| Crystal | Space group | System | Theory | Remark | Result |
|---|---|---|---|---|---|
| V2Pt2S6TeSe | Cm | - | r2SCAN+D3(BJ) | - | formation energy -0.70 eV per atom |
| LiCuAl2SeTe3 | P1 | - | r2SCAN | - | direction-averaged hole mass m_h (harmonic mean) 0.484 m_e; highest Γ-point phonon frequency of the simulation cell 363.8 cm⁻¹; energy of mixing ΔE_mix (reference states: Cu2Al2SeTe3 and Li2Al2SeTe3, both in space group C2) 8.366 meV/atom |
| Ag2HgSiS4 | Pmn21 | - | r2SCAN | without LO-TO splitting | top zone-centre optical mode 514 cm⁻¹ |
| AcZn2VN4 | I-42m | -1% uniaxial strain along [001] | r2SCAN | - | mean lateral strain ε_lat 0.296 % |
| Ca2IrCuN2 | Pmmm | - | HSE06 | - | formation energy -0.56 eV per atom |
| ZrMo3C2N2 | Pmmm | on the lattice of ZrNb3C2N2 | r2SCAN | - | DOS within ~0.2 eV of E_F 0.656 states/eV per atom |
| PdTe5 | P2/m | +5.4% shear strain between [100] and [010] | HISS | - | minimum optical phonon frequency ω_min at the Γ point (imaginary modes negative) 26.90 cm⁻¹ |
| VSi5C6 | P3m1 | - | r2SCAN | - | ρ 3.453 g/cm3; average nearest-neighbour interatomic distance 1.890 Å; unit-cell edge length a 3.085 Å; unit-cell parameter c 15.37 Å; average V-site bond length (4 nearest neighbors) 1.963 Å |
| Sr2InBiO6 | C2/m | - | LDA | - | calculated band-gap energy 0.87 eV |
| AgHS | Aem2 | +1.5% biaxial strain in the (100) plane, other dimensions held | LC-ωPBE | - | calculated min. direct gap 8.675 eV |
| In4N3P | Pm | - | r2SCAN+SOC | - | volume per atom 17.8 Å³ per atom |
| Hf2Cu2Si2AsP | P4mm | - | HSE06 | - | volume per atom 15.5 Å³ per atom |